First-principles data

ωB97M-V//r2SCAN+rVV10 run on non-crystalline Si₃N₄ with 4.3 surface NH₂ and 4.3 surface NH per square nanometer, reaction N-H* + MoO2(acac)2 → N-MoO2(acac)* + Hacac (MoO2(acac)2 = bis(acetylacetonato)dioxomolybdenum) at a full inhibitor layer of acetylacetone (enol) (bound by Hacac + NH2* → C5H7O2* + NH3; 3.4 per nm²), less one molecule per cell,, 1.16 nm² cell (remark: not checked against measurements; crowded by its periodic images; its edge-sharing tetrahedra may be unusually reactive; one patch of a glass that a learned potential made; the slab has a lower form) finished: reaction barrier from the adsorbed state = 2.25 eV
r2SCAN+rVV10 run on bare TiN(100), reaction [C4H9S]* + Mo(C6H6)2 → [C4H9S]Mo(C6H6)* + C6H6 at a full inhibitor layer of butanethiol (bound by BuSH → C4H9S* + ½ H2; 5.6 per nm²), less one molecule per cell,, 1.78 nm² cell (remark: not checked against measurements; from a constrained structure, not a true saddle; the reference layer relaxed to a lower form) finished: reaction barrier from the adsorbed state = 3.41 eV